| formula | system | method | remark | a_iso(²⁷Al) [MHz] | b(²⁷Al) = (A_∥ − A_iso)/2 [MHz] |
|---|---|---|---|---|---|
| w-AlN | Zn-H pair (Zn_Al–Hᵢ), charge -1, spin 1/2, about Cs symmetry, nucleus: Al with 4 N at 1.88 to 1.91 Å and 1 H at 1.96 Å, 1.96 Å from the atom with the most spin, mean of 2 alike | r2SCAN on HSE06 geometries | this charge is never the stable one; the isotropic part lacks core polarization | -13.0 | 1.32 |
| corundum (Al₂O₃) | Ga-H pair (Ga_Al–Hᵢ), charge 0, spin 1/2, about C3 symmetry, nucleus: Al with 6 O at 1.89 to 1.96 Å and 1 H at 1.96 Å, 1.96 Å from the atom with the most spin | PBEsol on HSE06 geometries | this charge is never the stable one; the isotropic part lacks core polarization | -16.7 | 2.20 |